Calculated properties

At the r²SCAN level, a Ga atom (bonded to 4 O; 3.79 Å from the defect) at interstitial H (charge -1; as H on metal; nearest metals In at 1.8 Å, In at 2.0 Å, Ga at 2.1 Å, In at 2.6 Å and In at 3.5 Å) in amorphous In-Ga-Zn-O (In:Ga:Zn = 4:2:3) (remark: not checked against measurements; a learned potential made the glass; usually not the lowest form at this charge; without the cell's charged background, about 0.2 eV higher per unit of positive charge; with the core hole its sign may differ) shows an initial-state Ga 1s binding-energy shift (relative to its element's mean in the defect-free film) of -0.02 eV and an initial-state Ga 1s binding-energy shift (relative to the same atom without the defect) of -0.12 eV. At the r²SCAN+rVV10 level, a vacuum-separated ZrO$_{2}$ (111) slab containing 5 cation planes and constructed from the non-centrosymmetric orthorhombic structure (space group Pca2_1) (bulk polarization along c, 1×2 supercell, F⁻ bound to the positive termination and F in place of O on the negative one, 1 of each per 92 Å² cell) (remark: not checked against measurements) shows a mean cation Bader charge in cation layer 1 (counted from the polarization's positive face) of 2.66 e, a mean cation Bader charge in cation layer 2 (counted from the polarization's positive face) of 2.68 e, a mean cation Bader charge in cation layer 3 (counted from the polarization's positive face) of 2.68 e, a mean cation Bader charge in cation layer 4 (counted from the polarization's positive face) of 2.69 e and a mean cation Bader charge in cation layer 5 (counted from the polarization's positive face) of 2.66 e. At the r²SCAN level, an O atom (neighbours Ga at 1.86 Å (which has 4 O), Zn at 1.91 Å (3 O), Ga at 2.05 Å (5 O); 2.7 Å from the defect) at interstitial H (charge 0; as H on metal; nearest metals Zn at 1.6 Å, Ga at 3.5 Å, Ga at 4.1 Å, Ga at 4.2 Å and In at 4.4 Å) in low-density amorphous InGaZnO$_{4}$ (4.75 g/cm³) (remark: a learned potential made the glass; this form is never the stable one in HSE06) shows an isotropic ¹⁷O hyperfine coupling of -49.0 MHz, a principal ¹⁷O hyperfine value (smallest in size) of -22.0 MHz, a principal ¹⁷O hyperfine value (middle in size) of -22.0 MHz and a principal ¹⁷O hyperfine value (largest in size) of -101 MHz. According to r²SCAN+rVV10, wurtzite Al$_{0.583}$Mg$_{0.208}$Hf$_{0.208}$N, 180° domain wall, (11-20) wall plane (armchair inversion domain wall, one random 240-site supercell) has a mean bond length of Al (inside a domain) of 1.913 Å, a mean bond length of Mg (inside a domain) of 2.067 Å, a mean bond length of Hf (inside a domain) of 2.048 Å, a mean bond length of Al (at the wall) of 1.910 Å, a mean bond length of Mg (at the wall) of 2.075 Å and a mean bond length of Hf (at the wall) of 2.057 Å.